{"formula": "amorphous-phase InGaZnO₄", "case": "O atom (bonded to 2 In, 1 Ga and 1 Zn; 3.95 Å from the defect) at interstitial H (charge -1; as a hydroxyl; nearest metals Ga at 2.6 Å, Zn at 2.6 Å, Zn at 2.8 Å, In at 2.9 Å and In at 3.1 Å)", "xc": "LAK on r2SCAN geometries", "remark": "such values missed their lab check; a learned potential made the glass; metals trap two of the electrons, and in HSE06 such forms are almost never as stable as charge +1", "¹⁷O quadrupolar coupling constant C_Q [MHz]": 4.11}